- Ni$_{4}$In$_{6}$BiSb [Amm2, no. 38]: r2SCAN meta-GGA density 9.184 g/cm³, mean distance to the nearest neighbour 2.718 Å, lattice constant a 5.489 Å, lattice constant b 8.987 Å, lattice constant c 9.195 Å, mean distance from Bi to its 15 nearest neighbours 3.214 Å
- Sr2Mg2Ag3AuZn2 [C2]: DFT (PBEsol) density 6.577 g/cm³, mean distance to the nearest neighbour 2.760 Å, lattice constant a 5.997 Å, lattice constant b 12.29 Å, lattice constant c 6.011 Å, β of the conventional cell 93.71 °
- FeCuPd8Pt [Cm]: r2SCAN meta-GGA density 12.12 g/cm³, mean distance to the nearest neighbour 2.657 Å, lattice constant a 13.87 Å, lattice constant b 3.903 Å, lattice constant c 6.149 Å, β of the conventional cell 106.2 °
- Sn11Si [C2]: HSE06 hybrid DFT density 6.234 g/cm³, mean distance to the nearest neighbour 2.769 Å, lattice constant a 9.500 Å, lattice constant b 9.437 Å, lattice constant c 7.929 Å, β of the conventional cell 91.40 °
- SrCaNH [Imma]: r2SCAN meta-GGA density 3.297 g/cm³, mean distance to the nearest neighbour 2.524 Å, lattice constant a 7.345 Å, lattice constant b 7.482 Å, lattice constant c 10.46 Å, mean distance from Sr to its 6 nearest neighbours 2.621 Å
- Ni$_{6}$Sn$_{4}$InBi [Amm2, no. 38]: r2SCAN meta-GGA density 9.156 g/cm³, mean distance to the nearest neighbour 2.569 Å, lattice constant a 5.076 Å, lattice constant b 11.96 Å, lattice constant c 6.875 Å, mean distance from In to its 6 nearest neighbours 2.655 Å
- In₄Ga₄SeSTe₆ [Pm, monoclinic]: DFT (PBEsol) density 6.644 g/cm³, mean distance to the nearest neighbour 2.872 Å, lattice constant a 7.182 Å, lattice constant b 4.169 Å, lattice constant c 13.70 Å, β of the conventional cell 100.3 °
- Ag$_{2}$AlGaSSe$_{3}$ [P1, no. 1]: r2SCAN meta-GGA density 5.083 g/cm³, mean distance to the nearest neighbour 2.385 Å, lattice constant a 5.879 Å, lattice constant b 5.995 Å, lattice constant c 6.819 Å, mean distance from Al to its 4 nearest neighbours 2.362 Å
- Cu3CaYS4 [P-43m]: r2SCAN meta-GGA density 3.701 g/cm³, mean distance to the nearest neighbour 2.518 Å, lattice constant a 5.857 Å, mean distance from Cu to its 4 nearest neighbours 2.525 Å
- Ba$_{2}$HgAsP [Cmc2$_{1}$, no. 36]: HSE06 hybrid DFT density 6.117 g/cm³, mean distance to the nearest neighbour 2.902 Å, lattice constant a 4.525 Å, lattice constant b 17.19 Å, lattice constant c 8.111 Å, mean distance from As to its 2 nearest neighbours 2.971 Å
- Li$_{3}$MnPt$_{4}$Sn$_{4}$ [P$\bar{4}$3m, no. 215]: r2SCAN meta-GGA (remark: not the ground state) density 9.366 g/cm³, mean distance to the nearest neighbour 2.663 Å, lattice constant a 6.180 Å, mean distance from Li to its 4 nearest neighbours 2.689 Å, mean distance from Mn to its 4 nearest neighbours 2.637 Å
- IrRhSn [Pnma]: r2SCAN meta-GGA density 14.44 g/cm³, mean distance to the nearest neighbour 2.675 Å, lattice constant a 5.605 Å, lattice constant b 4.170 Å, lattice constant c 8.147 Å, mean distance from Rh to its 13 nearest neighbours 2.879 Å
- PtCu$_{6}$ [R$\bar{3}$, no. 148]: r2SCAN meta-GGA density 11.31 g/cm³, mean distance to the nearest neighbour 2.539 Å, lattice constant a 6.808 Å, lattice constant c 6.324 Å, mean distance from Cu to its 12 nearest neighbours 2.574 Å
- Co$_{3}$RhNi$_{4}$Cu$_{6}$ [Pm, no. 6]: DFT (PBEsol) density 9.600 g/cm³, mean distance to the nearest neighbour 2.461 Å, lattice constant a 4.309 Å, lattice constant b 2.508 Å, lattice constant c 14.42 Å, β of the conventional cell 96.06 °
- Nb$_{5}$W$_{3}$ [Cmmm, no. 65]: r2SCAN meta-GGA density 12.37 g/cm³, mean distance to the nearest neighbour 2.793 Å, lattice constant a 9.174 Å, lattice constant b 9.211 Å, lattice constant c 3.228 Å, mean distance from Nb to its 8 nearest neighbours 2.813 Å
- Nb2MoW5 [Immm]: r2SCAN meta-GGA density 15.29 g/cm³, mean distance to the nearest neighbour 2.753 Å, lattice constant a 3.194 Å, lattice constant b 4.519 Å, lattice constant c 18.08 Å, mean distance from Mo to its 8 nearest neighbours 2.768 Å
- ordered BaSi$_{1.5}$Ge$_{0.5}$ [Imm2, no. 44]: DFT (PBEsol) density 4.704 g/cm³, mean distance to the nearest neighbour 2.746 Å, lattice constant a 4.142 Å, lattice constant b 9.825 Å, lattice constant c 7.487 Å, mean distance from Si to its 3 nearest neighbours 2.428 Å
- Cu$_{2}$GeTeSe$_{2}$ [Cmc2$_{1}$, no. 36]: r2SCAN meta-GGA density 5.789 g/cm³, mean distance to the nearest neighbour 2.421 Å, lattice constant a 11.91 Å, lattice constant b 6.987 Å, lattice constant c 6.690 Å, mean distance from Se to its 4 nearest neighbours 2.407 Å
- ordered In$_{0.625}$Ga$_{0.375}$ [Fmmm, no. 69]: r2SCAN meta-GGA density 6.992 g/cm³, mean distance to the nearest neighbour 3.084 Å, lattice constant a 8.712 Å, lattice constant b 8.732 Å, lattice constant c 9.781 Å, mean distance from In to its 12 nearest neighbours 3.212 Å
- Sc$_{4}$Rh$_{8}$Zn$_{2}$CdGa [I4/mmm, no. 139]: r2SCAN meta-GGA density 8.965 g/cm³, mean distance to the nearest neighbour 2.677 Å, lattice constant a 6.254 Å, lattice constant c 12.46 Å, mean distance from Ga to its 8 nearest neighbours 2.655 Å, mean distance from Cd to its 8 nearest neighbours 2.783 Å
- Cs$_{2}$Ti$_{2}$Te$_{3}$Se [P1, no. 1]: HSE06 hybrid DFT density 4.080 g/cm³, mean distance to the nearest neighbour 2.903 Å, lattice constant a 6.338 Å, lattice constant b 8.008 Å, lattice constant c 8.042 Å, mean distance from Te to its 2 nearest neighbours 2.669 Å
- ZrTi$_{3}$Ta$_{6}$Si$_{8}$ [P1, no. 1]: r2SCAN meta-GGA density 9.008 g/cm³, mean distance to the nearest neighbour 2.526 Å, lattice constant a 6.584 Å, lattice constant b 6.765 Å, lattice constant c 6.776 Å, mean distance from Ti to its 12 nearest neighbours 2.962 Å
- Cu$_{6}$InSn [P$\bar{6}$m2, no. 187]: r2SCAN meta-GGA density 9.149 g/cm³, mean distance to the nearest neighbour 2.605 Å, mean distance from In to its 12 nearest neighbours 2.732 Å
- Pt$_{4}$Zn$_{2}$CdAl [Amm2, no. 38]: r2SCAN meta-GGA density 14.57 g/cm³, mean distance to the nearest neighbour 2.690 Å, lattice constant a 5.761 Å, lattice constant b 5.781 Å, lattice constant c 14.38 Å, mean distance from Zn to its 12 nearest neighbours 2.779 Å